| Crystal | Symmetry | Functional | Remark | Electron effective mass [m_e] |
|---|---|---|---|---|
| monoclinic ordered Hf0.5Ti0.5S2 | P21/m, #11 | PBE | - | 0.47 |
| tetragonal ordered Hf0.5Ti0.5O2 | P-4m2, #115 | TPSS | doubtful | 1.13 |